Compound	Functional	Remark	Bond cleavage energy at 0 K [eV]
the gas-phase dissociation AsHMe2 → AsHMe + CH3	ωB97M-V//ωB97X-D3(BJ)	not checked against measurements	2.70
gas-phase dissociation Al(MeCp)Me → Al(MeCp) + CH3	r2SCAN-D4//ωB97X-D3(BJ)	not checked against measurements	1.14